Ti2NbAlB8 [P6/mmm] by r2SCAN meta-GGA -> density 4.81 g/cm³, energy above competing phases 33 meV/atom, cohesive energy 6.47 eV/atom, states at Fermi level 0.22 per eV per atom
AcCs₃F₆ [#14] by r2SCAN meta-GGA -> density 4.66 g/cm³, energy above competing phases 50 meV/atom, cohesive energy 4.59 eV/atom
BiGaO₃ [#54] by r²SCAN+rVV10 -> density 7.93 g/cm³, energy above competing phases 16 meV/atom, cohesive energy 4.57 eV/atom
C₂Ta₃ [#166] by r2SCAN meta-GGA -> density 14.82 g/cm³, cohesive energy 8.48 eV/atom, states at Fermi level 0.244 per eV per atom